First-principles data

| Crystal | Case | Theory | Remark | ε(+2/+1) − E_VBM, a-ZrO2 [eV] |
|---|---|---|---|---|
| interstitial O near the interface of amorphous ZrO2 on amorphous Al2O3 | 5.3 Å into the amorphous ZrO2 from interface 1, bonded to 1 O + 2 Zr at charge +2, bonded to 3 Zr at charge -2 | HISS | one site in one model; the defect moves or rebonds away from this site; the same calculation in HSE06 missed its lab check | 1.11 |